tetragonal CuGa$_{3}$As$_{2}$Te$_{2}$ in No. 115, (001) facet by DFT (r2SCAN) -> ionization energy 5.36 eV